DFT results

[LDA] monoclinic Y4Te3SeS3 (C2): calculated smallest direct gap = 1.452 eV
[PBEsol] trigonal BaMg2SbBi (P3m1): calculated smallest direct gap = 0.979 eV
[RS-DDH] rhombohedral Cs3K2AuSb2 (R-3m): calculated smallest direct gap = 2.217 eV
[GLLB-SC] In2TeSe (Cm), +3% uniaxial strain along [010], other dimensions held: calculated smallest direct gap = 1.274 eV